Computed values

GaN3ScY in Cm, biaxially strained by -3% in the (001) plane; DFT (PBEsol); calculated electronic band gap: 0.50 eV
GeSb2S4 in R3m; rVV10; cell volume per atom: 24.3 A^3/atom
ReO3-type tungstia; DFT (PBE); lowest optical phonon frequency at Γ (imaginary shown as negative): -279.4 cm-1
BiF5InO in C2/m; SevenNet-0 (machine-learned potential) (remark: without LO-TO splitting); highest-frequency Γ mode without LO–TO splitting: 560 cm-1
Al4As3P in Pmm2; DFT (PBE); lowest optical phonon frequency at Γ (imaginary shown as negative): 87.04 cm-1
GaInSe2, sheet; PBE0@PBE (remark: doubtful); ionization potential (IP): 6.80 eV
Hf3Si8Zr in Amm2; SevenNet-l3i5 (machine-learned potential); E_f: -0.59 eV/atom
Ge3Sn in P-4m2, uniaxial [110] strain of -1%; DFT (PBE); mean density of states in a window of roughly ±0.2 eV centred on E_F: 0.048 states/eV per atom
MoS2 (moly disulfide), sheet, uniaxial ε = -0.5% along the shortest lattice translation; MACE-MPA-0 (machine-learned potential); lowest optical phonon frequency at Γ (imaginary shown as negative): 255.0 cm-1
LiAlPtSn in F-43m, on the lattice of LiMgPtSn; MACE-MPA-0 (machine-learned potential); G_Hill: 2.35 GPa; Hill Young's modulus E_H: 6.98 GPa; single-crystal elastic constant C11: 83.57 GPa; single-crystal elastic constant C12: 71.98 GPa; single-crystal elastic constant C44: 1.15 GPa; VRH Poisson's ratio: 0.485
Sm2O3 (samarium sesquioxide) in P-3m1, lattice fixed to that of Nd2O3; hybrid DFT (HSE06); magnetic moment: 2.00 μB/atom
AgClInP in P3m1, biaxially strained by +4.5% in the (10-10) plane; PET-OMAD-S+D3(BJ) (machine-learned potential); cell volume per atom: 26.0 A^3/atom
CoGe4Ni in R-3m; DFT (LDA); E_f: -0.15 eV/atom
BaSrHf2O6 in Imm2, on the lattice of BaSrTi2O6; MS2; calculated electronic band gap: 4.31 eV
Ge3Si in P-4m2; SevenNet-0 (machine-learned potential); cell volume per atom: 22.7 A^3/atom
C8Si7Sn in R3m, biaxially strained by +3% in the (0001) plane; PET-OMAD-S (machine-learned potential); cell volume per atom: 11.6 A^3/atom